Within DFT-HSE06, the fluorine–vacancy pair moving on the oxygen sublattice in bixbyite Y₂O₃ (q=+1) is found to have a 3D migration barrier of 2.11 eV and a highest transition-state energy among solute hops of 1.68 eV.